Calculated properties

## Mg2ZnO3 in P-3m1
DFT-PBE results
calculated widest gap near the Fermi level: 3.152 eV
calculated gap between filled and empty levels: 3.152 eV

## argutite (germania), neutral vacant O site, 48 atoms/cell
DFT-r2SCAN results
mean outward shift of the defect site's first shell of neighbours: -0.016 Å
largest shift of a host atom: 0.165 Å

## germanium carbide (GeC) in No. 194
rev-vdW-DF2 results
volume: 16 Å³ per atom

## CdHgS2 in Pca21, (100) surface, 3.6 Å film
DFT-PBEsol results
ionization potential: 5.5 eV